Calculated properties

* gaseous SnCl4, name: tin tetrachloride: binary-encounter-Bethe (BEB) theory on G0W0 levels//ωB97X-D3(BJ) (remark: not checked against measurements) rate coefficient for ionization by electron impact (Maxwell–Boltzmann distribution, k_BT_e = 2 eV) 2.2e-16 m³/s, rate coefficient for ionization by electron impact (Maxwell–Boltzmann distribution, k_BT_e = 3 eV) 2.5e-15 m³/s, rate coefficient for ionization by electron impact (Maxwell–Boltzmann distribution, k_BT_e = 5 eV) 2e-14 m³/s, rate coefficient for ionization by electron impact (Maxwell–Boltzmann distribution, k_BT_e = 10 eV) 1.1e-13 m³/s
* gaseous Nb(NtBu), name: (tert-butylimido)niobium: binary-encounter-Bethe (BEB) theory on G0W0 levels//ωB97X-D3(BJ) (remark: not checked against measurements) rate coefficient for ionization by electron impact (Maxwell–Boltzmann distribution, k_BT_e = 2 eV) 2.6e-15 m³/s, rate coefficient for ionization by electron impact (Maxwell–Boltzmann distribution, k_BT_e = 3 eV) 1.2e-14 m³/s, rate coefficient for ionization by electron impact (Maxwell–Boltzmann distribution, k_BT_e = 5 eV) 5.1e-14 m³/s, rate coefficient for ionization by electron impact (Maxwell–Boltzmann distribution, k_BT_e = 10 eV) 1.9e-13 m³/s
* gaseous TiF4(OMe2), name: (dimethyl ether)tetrafluorotitanium: binary-encounter-Bethe (BEB) theory on G0W0 levels//ωB97X-D3(BJ) (remark: not checked against measurements) rate coefficient for ionization by electron impact (Maxwell–Boltzmann distribution, k_BT_e = 2 eV) 7.2e-17 m³/s, rate coefficient for ionization by electron impact (Maxwell–Boltzmann distribution, k_BT_e = 3 eV) 1e-15 m³/s, rate coefficient for ionization by electron impact (Maxwell–Boltzmann distribution, k_BT_e = 5 eV) 1e-14 m³/s, rate coefficient for ionization by electron impact (Maxwell–Boltzmann distribution, k_BT_e = 10 eV) 7.3e-14 m³/s
* gaseous PHF2, name: difluorophosphine: binary-encounter-Bethe (BEB) theory on G0W0 levels//ωB97X-D3(BJ) (remark: not checked against measurements) rate coefficient for ionization by electron impact (Maxwell–Boltzmann distribution, k_BT_e = 2 eV) 6.3e-17 m³/s, rate coefficient for ionization by electron impact (Maxwell–Boltzmann distribution, k_BT_e = 3 eV) 6e-16 m³/s, rate coefficient for ionization by electron impact (Maxwell–Boltzmann distribution, k_BT_e = 5 eV) 4.7e-15 m³/s, rate coefficient for ionization by electron impact (Maxwell–Boltzmann distribution, k_BT_e = 10 eV) 2.9e-14 m³/s
* gaseous GaMe2(NMe2), name: (dimethylamido)dimethylgallium: binary-encounter-Bethe (BEB) theory on G0W0 levels//ωB97X-D3(BJ) (remark: not checked against measurements) rate coefficient for ionization by electron impact (Maxwell–Boltzmann distribution, k_BT_e = 2 eV) 5.9e-16 m³/s, rate coefficient for ionization by electron impact (Maxwell–Boltzmann distribution, k_BT_e = 3 eV) 4.2e-15 m³/s, rate coefficient for ionization by electron impact (Maxwell–Boltzmann distribution, k_BT_e = 5 eV) 2.6e-14 m³/s, rate coefficient for ionization by electron impact (Maxwell–Boltzmann distribution, k_BT_e = 10 eV) 1.3e-13 m³/s
* gaseous Mo(vtms)(CO)5, name: pentacarbonyl(vinyltrimethylsilane)molybdenum: binary-encounter-Bethe (BEB) theory on Hartree-Fock orbitals with an ωB97M-V threshold (remark: not checked against measurements) rate coefficient for ionization by electron impact (Maxwell–Boltzmann distribution, k_BT_e = 2 eV) 1.1e-15 m³/s, rate coefficient for ionization by electron impact (Maxwell–Boltzmann distribution, k_BT_e = 3 eV) 7.1e-15 m³/s, rate coefficient for ionization by electron impact (Maxwell–Boltzmann distribution, k_BT_e = 5 eV) 4.1e-14 m³/s, rate coefficient for ionization by electron impact (Maxwell–Boltzmann distribution, k_BT_e = 10 eV) 2.1e-13 m³/s
* gaseous NbF3Cl2, name: dichlorotrifluoroniobium: binary-encounter-Bethe (BEB) theory on Hartree-Fock orbitals with an ωB97M-V threshold (remark: not checked against measurements) rate coefficient for ionization by electron impact (Maxwell–Boltzmann distribution, k_BT_e = 2 eV) 5.9e-17 m³/s, rate coefficient for ionization by electron impact (Maxwell–Boltzmann distribution, k_BT_e = 3 eV) 8.2e-16 m³/s
* gaseous In(SiH3)2, name: bis(silyl)indium: binary-encounter-Bethe (BEB) theory on G0W0 levels//ωB97X-D3(BJ) (remark: not checked against measurements) rate coefficient for ionization by electron impact (Maxwell–Boltzmann distribution, k_BT_e = 2 eV) 1.1e-15 m³/s, rate coefficient for ionization by electron impact (Maxwell–Boltzmann distribution, k_BT_e = 3 eV) 6.4e-15 m³/s, rate coefficient for ionization by electron impact (Maxwell–Boltzmann distribution, k_BT_e = 5 eV) 3.1e-14 m³/s, rate coefficient for ionization by electron impact (Maxwell–Boltzmann distribution, k_BT_e = 10 eV) 1.3e-13 m³/s
* gaseous GaF2(NH2), name: amidodifluorogallium: binary-encounter-Bethe (BEB) theory on G0W0 levels//ωB97X-D3(BJ) (remark: not checked against measurements) rate coefficient for ionization by electron impact (Maxwell–Boltzmann distribution, k_BT_e = 2 eV) 6.9e-17 m³/s, rate coefficient for ionization by electron impact (Maxwell–Boltzmann distribution, k_BT_e = 3 eV) 7.4e-16 m³/s, rate coefficient for ionization by electron impact (Maxwell–Boltzmann distribution, k_BT_e = 5 eV) 6.1e-15 m³/s, rate coefficient for ionization by electron impact (Maxwell–Boltzmann distribution, k_BT_e = 10 eV) 3.9e-14 m³/s
* gaseous ZrF3Cl, name: chlorotrifluorozirconium: binary-encounter-Bethe (BEB) theory on G0W0 levels//ωB97X-D3(BJ) (remark: not checked against measurements) rate coefficient for ionization by electron impact (Maxwell–Boltzmann distribution, k_BT_e = 2 eV) 7.3e-17 m³/s, rate coefficient for ionization by electron impact (Maxwell–Boltzmann distribution, k_BT_e = 3 eV) 9.3e-16 m³/s, rate coefficient for ionization by electron impact (Maxwell–Boltzmann distribution, k_BT_e = 5 eV) 8.4e-15 m³/s, rate coefficient for ionization by electron impact (Maxwell–Boltzmann distribution, k_BT_e = 10 eV) 5.5e-14 m³/s
* gaseous HfF2(NMe2)2, name: bis(dimethylamido)difluorohafnium: binary-encounter-Bethe (BEB) theory on G0W0 levels//ωB97X-D3(BJ) (remark: not checked against measurements) rate coefficient for ionization by electron impact (Maxwell–Boltzmann distribution, k_BT_e = 2 eV) 5.7e-16 m³/s, rate coefficient for ionization by electron impact (Maxwell–Boltzmann distribution, k_BT_e = 3 eV) 4.3e-15 m³/s, rate coefficient for ionization by electron impact (Maxwell–Boltzmann distribution, k_BT_e = 5 eV) 2.8e-14 m³/s, rate coefficient for ionization by electron impact (Maxwell–Boltzmann distribution, k_BT_e = 10 eV) 1.5e-13 m³/s
* gaseous InF3(SMe2), name: (dimethyl sulfide)trifluoroindium: binary-encounter-Bethe (BEB) theory on G0W0 levels//ωB97X-D3(BJ) (remark: not checked against measurements) rate coefficient for ionization by electron impact (Maxwell–Boltzmann distribution, k_BT_e = 2 eV) 1.3e-16 m³/s, rate coefficient for ionization by electron impact (Maxwell–Boltzmann distribution, k_BT_e = 3 eV) 1.6e-15 m³/s, rate coefficient for ionization by electron impact (Maxwell–Boltzmann distribution, k_BT_e = 5 eV) 1.4e-14 m³/s, rate coefficient for ionization by electron impact (Maxwell–Boltzmann distribution, k_BT_e = 10 eV) 8.9e-14 m³/s